rhodium cluster containing 2 atoms on alpha-cristobalite SiO2(101), single silanol density 4.9 per nm², prior to any reaction with the substrate / HSE06+D3(BJ)//r2SCAN+rVV10 (remark: the same calculation in r2SCAN+rVV10 missed its lab check; rests on an intact structure that is metastable against reacting with the surface) / energy of the heaped or upright form less the flat-lying form 0.00 eV
a 5-atom Cu cluster on fluorinated α-Al2O3(0001), with 15.3 bridging F per nm², unreacted with the surface / DFT (PBEsol) (remark: the same calculation in r2SCAN+rVV10 missed its lab check; the program warned about an electronic state) / energy of the heaped or upright form less the flat-lying form -0.07 eV
a 6-atom Ir cluster on bare TiN(100), unreacted with the surface / DFT (PBEsol) (remark: the same calculation in r2SCAN+rVV10 missed its lab check; a larger cell may hold a lower, longer shape) / energy of the heaped or upright form less the flat-lying form -0.86 eV
W_3 cluster supported on a MoS2 monolayer, prior to any reaction with the substrate / DFT (PBEsol) (remark: the same calculation in r2SCAN+rVV10 missed its lab check; rests on an intact structure that is metastable against reacting with the surface) / energy of the heaped or upright form less the flat-lying form -0.02 eV